{"formula": "amorphous InGaZnO4 (cooled at 3 K/ps)", "case": "O atom (neighbours Ga at 1.87 Å (which has 4 O), Zn at 1.89 Å (4 O), Zn at 1.94 Å (4 O); 2.39 Å from the defect) at interstitial H (charge 0; as H on metal; nearest metals Zn at 1.8 Å, Ga at 2.2 Å, Zn at 2.4 Å, Zn at 2.6 Å and Ga at 2.7 Å)", "xc": "HSE06 on r²SCAN geometries", "remark": "a learned potential made the glass; this form is never the stable one in HSE06", "local s spin magnetization inside the PAW sphere [electrons]": 0.004, "np↑ − np↓ within the atomic PAW sphere [electrons]": 0.124}